Calculated properties

GaAl2BP4 in P3m1, +1.5% biaxial strain in the (0001) plane, other dimensions held | optPBE-vdW | calculated direct band gap: 0.677 eV
Ba4SiGeO8 in Pmn21, P = 16 GPa | PBE0-1/3 | calculated direct band gap: 8.355 eV